- Sc₃Zn₄Si₂ (P31m), gallium substituting for silicon (Ga_Si), site fraction 1/6: r2SCAN+SOC substitution energy 0.03 eV
- ordered Mg₀.₂Hg₀.₈Te (Cm), bromine substituting for tellurium (Br_Te) (site 5 of 5), site fraction 1/15: r2SCAN+D3(BJ)+SOC (remark: doubtful: it includes the strain energy of another functional's geometry) substitution energy -0.36 eV
- La₈As₃Se₅ (R-3m), bromine substituting for selenium (Br_Se) (site 1 of 3), site fraction 1/10: r2SCAN meta-GGA substitution energy 1.26 eV
- Cu₂CdGeSe₂Te₂ (Fmm2), bromine substituting for tellurium (Br_Te), site fraction 1/8: DFT-LDA substitution energy -0.39 eV
- CaGeTe₂ (R-3m), antimony substituting for tellurium (Sb_Te), site fraction 1/14: DFT-LDA (remark: doubtful: it includes the strain energy of another functional's geometry) substitution energy 1.52 eV
- Hf2WAl3 (R-3m), Si substituting for Al, 1 in 12: PET-MAD-S 1.6 (machine-learned potential) substitution energy -0.34 eV
- CoNi2InSb (P-6m2), Hg substituting for In, 1 in 6: r2SCAN meta-GGA (remark: doubtful: it includes the strain energy of another functional's geometry) substitution energy 0.95 eV
- In₄Sb₃Se (I-42m), bismuth substituting for antimony (Bi_Sb) (site 2 of 2), site fraction 1/12: DFT (PBEsol) substitution energy 0.24 eV
- alpha-TiAu, copper substituting for titanium (Cu_Ti), site fraction 1/16: MACE-MPA-0 (machine-learned potential) substitution energy 1.37 eV
- ordered Sc₁.₅Al₀.₅N (P6₃/mmc), sulfur substituting for nitrogen (S_N), site fraction 1/16: vdW-DF2 (remark: doubtful: it includes the strain energy of another functional's geometry) substitution energy 1.27 eV
- Hf₂Cu₂Ga (P4/mbm), lithium substituting for gallium (Li_Ga), site fraction 1/6: PET-OMAD-S (machine-learned potential) substitution energy 1.42 eV
- ScFe₆Ga₆ (C2/m), mercury substituting for gallium (Hg_Ga) (site 2 of 3), site fraction 1/12: DFT (PBEsol) (remark: doubtful: it relaxed to a cell whose proportions differ from the given one's by over 8%) substitution energy 1.41 eV
- Nb4CoP (P4/mcc), B substituting for P, 1 in 4: DFT (PBEsol) substitution energy 1.18 eV
- γ-GaSe, ruthenium substituting for selenium (Ru_Se) (site 2 of 2), site fraction 1/14: r2SCAN+rVV10 substitution energy 4.50 eV
- Sc2SbTe (R-3m), Mo substituting for Sc, 1 in 14: DFT-LDA (remark: doubtful: it includes the strain energy of another functional's geometry) substitution energy 4.14 eV
- SrLuCuSe₃ (Cmcm), phosphorus substituting for selenium (P_Se) (5-fold site), site fraction 1/18: MACE-MPA-0 (machine-learned potential) substitution energy 1.17 eV
- LaAuO₃ (P2₁/m), magnesium substituting for gold (Mg_Au), site fraction 1/6: r2SCAN meta-GGA substitution energy -3.18 eV
- Ni4Ag3In3 (P-3m1), Pb substituting for In (11-fold site), 1 in 9: PET-OMAD-S (machine-learned potential) substitution energy 0.40 eV
- PdNi₂Se₂ (C2/m), platinum substituting for nickel (Pt_Ni), site fraction 1/16: r2SCAN meta-GGA substitution energy 0.48 eV
- D022 NbAl₃, lead substituting for niobium (Pb_Nb), site fraction 1/9: DFT (PBEsol) substitution energy 4.87 eV
- Hf₅TaC₄N₂ (P-3m1), zirconium substituting for hafnium (Zr_Hf) (site 3 of 3), site fraction 1/15: PET-OMAD-S (machine-learned potential) substitution energy 0.05 eV
- TaMoS₂Se₂ (P3m1), phosphorus substituting for selenium (P_Se) (site 1 of 4), site fraction 1/12: vdW-DF-cx (remark: doubtful: it includes the strain energy of another functional's geometry) substitution energy 1.32 eV
- Ni₃AuO (Pm-3m), nitrogen substituting for oxygen (N_O), site fraction 1/7: SOGGA (remark: doubtful: it includes the strain energy of another functional's geometry) substitution energy 0.09 eV
- LiScHf2O6 (R3), Cd substituting for Li, 1 in 4: r2SCAN meta-GGA (remark: doubtful) substitution energy 4.54 eV
- PtSi₂ (Pnnm), aluminum substituting for silicon (Al_Si), site fraction 1/16: HSE06 hybrid DFT substitution energy 0.00 eV
- Ca₂CuO₃ (Immm), tin substituting for calcium (Sn_Ca), site fraction 1/10: SevenNet-l3i5 (machine-learned potential) substitution energy 3.85 eV
- Ti₃GeN₂ (P6₃/mmc), sulfur substituting for nitrogen (S_N), site fraction 1/16: DFT (PBEsol) substitution energy 2.58 eV
- La₃Ru (Pnma), osmium substituting for ruthenium (Os_Ru), site fraction 1/8: AM05 (remark: doubtful: it includes the strain energy of another functional's geometry) substitution energy 0.42 eV
- Sn3PtS7Se (Cm), N substituting for S (site 4 of 5), 1 in 14: PET-OMat-S (machine-learned potential) substitution energy 2.64 eV
- La₄SbP₂Se (P2/m), arsenic substituting for phosphorus (As_P) (site 1 of 2), site fraction 1/8: PET-OMat-S (machine-learned potential) substitution energy 0.06 eV
- Sc3SiTe2 (C2/m), I substituting for Te (site 2 of 3), 1 in 12: HSE06 hybrid DFT substitution energy 1.05 eV
- RbTlIn₂I₄ (P2/m), cadmium substituting for thallium (Cd_Tl), site fraction 1/4: DFT (PBEsol) substitution energy 1.30 eV